Ge6SnSe8 (R-3)
functional: B3LYP
theoretical VBM–CBM gap: 1.3 eV